Compound & Symmetry & Case & Functional & Remark & Result \\
\hline
(10$\bar{1}$0)-oriented trigonal Fe5 Sn1 surface & P$\bar{3}$m1, no. 164 & 7.1 Å film & r2SCAN & - & total magnetic moment per atom 2.32 μ_B/atom \\
Y2RhSn & P21/m & (010) surface, 7.7 Å film & r2SCAN & - & electronic DOS in a window of about ±0.2 eV centered on the Fermi energy 0.662 states/eV per atom \\
Au7AgIn2Sb2 & I4/mmm & Bi substituting for Sb, 1 in 4 & r2SCAN & - & electronic DOS in a window of about ±0.4 eV centered on the Fermi energy 0.396 states/eV per atom \\
(10$\bar{1}$0)-oriented hexagonal Al3 Pt1 Ti2 surface & P6$_3$/mmc, no. 194 & 4.5 Å film & EAM (force field) & - & specific surface energy 1.08 J m-2 \\
orthorhombic Al6 Co5 Ru1 & Cmmm, no. 65 & - & BEEF-vdW & - & electronic DOS in a window of about ±0.4 eV centered on the Fermi energy 0.342 states/eV per atom \\
(10$\bar{1}$0)-oriented trigonal C1 Nb2 surface & P$\bar{3}$m1, no. 164 & 8.1 Å film & r2SCAN & - & electronic DOS in a window of about ±0.2 eV centered on the Fermi energy 0.733 states/eV per atom \\
(010)-oriented orthorhombic Ba1 Mg2 S3 surface & Immm, no. 71 & 10.3 Å film & WC & - & ionization potential (IP) 4.66 eV \\
trigonal Ag1 Al3 Ge2 Y3 & P31m, no. 157 & neutral vacant germanium site, 27-atom cell & LDA & - & electronic DOS in a window of about ±0.4 eV centered on the Fermi energy 0.452 states/eV per atom \\
rhombohedral Cd1 In4 S1 Sb4 & R3m, no. 160 & - & r²SCAN+D3(BJ)-ATM & - & atomic volume 33.0 A^3/atom \\
tetragonal Cr1 Rh8 & I4/mmm, no. 139 & - & r2SCAN & - & atomic volume 13.5 A^3/atom \\
La3Ru & Pnma & Os substituting for Ru, 1 in 8 & PBEsol & - & electronic DOS in a window of about ±0.4 eV centered on the Fermi energy 1.133 states/eV per atom \\
Li2TlAsS4 & I-42m & (100) surface, 9.9 Å film & PBEsol & - & ionization potential (IP) 5.98 eV \\
orthorhombic S3 Sr2 Zn1 & Pnma, no. 62 & - & DD-r²SCANH & - & calculated widest gap in the density of states around E$_F$ 4.061 eV; calculated occupied-unoccupied gap 4.061 eV \\
monoclinic Lu2 O7 Si2 & P2$_1$/m, no. 11 & neutral vacant oxygen site (site 1 of 5), 44-atom cell, from the pure elements & r²SCAN+rVV10 & - & formation energy E$_f$ 6.18 eV \\
(100)-oriented orthorhombic Co1 Mo1 Nb1 Ti1 surface & Imm2, no. 44 & 6.4 Å film & PBEsol & - & electronic DOS in a window of about ±0.2 eV centered on the Fermi energy 1.401 states/eV per atom; spin polarization near the Fermi level -1.10 %; maximum spin magnetic moment on a single atom 0.705 μB \\
plumboselite (Pb$_3$SeO$_5$) & - & selenium-site indium, 1 in 4 & MS-PBEl & doubtful: it includes the strain energy of another functional's geometry & substitution energy E$_{sub}$ 0.81 eV \\
tetragonal Fe1 Pd1 Pt6 & P4/mmm, no. 123 & - & PBEsol+DMFT & - & largest long-lived d-shell local moment in the paramagnetic state 2.960 μB; largest equal-time local magnetic moment of any d shell 3.097 μB \\
tetragonal Cr1 Ir2 Rh1 & I4/mmm, no. 139 & - & PBEsol & - & elastic stiffness c12 247.4 GPa; elastic stiffness c13 215.6 GPa; elastic stiffness c33 496.9 GPa; elastic stiffness c44 252.4 GPa; maximum spin magnetic moment on a single atom 1.155 μB; polycrystalline Poisson's ratio ν (Hill average) 0.239 \\
MgHf5Ir6 & Immm & (001) surface, 13.0 Å film & HSEsol & - & calculated band gap E$_g$ 0.00 eV \\
HCrO2 & Pc & - & r2SCAN & - & maximum spin magnetic moment on a single atom 2.527 μB \\
SrPtAuSn2 & P4/nmm & (100) surface, 4.7 Å film & PET-OMAD-S (machine-learned potential) & - & specific surface energy 0.69 J m-2 \\
(101)-oriented tetragonal Ir2 Ru1 W3 surface & P4/mmm, no. 123 & 5.4 Å film & PBEsol & - & specific surface energy 3.29 J m-2 \\
(110)-oriented cubic Al2 Rh1 Ru1 surface & Fm$\bar{3}$m, no. 225 & 4.2 Å film & HSE06 & - & calculated band gap E$_g$ 0.00 eV \\
rhombohedral Al5 Ga1 In1 P7 & R3m, no. 160 & neutral vacant phosphorus site (site 4 of 7), 42-atom cell & r2SCAN & doubtful & cell spin magnetic moment 1 μB \\